{"compound": "Sr₂NiIr₂", "space_group": "Immm, #71", "method": "r²SCAN", "N(E_F) with SOC [per eV per atom]": 0.47}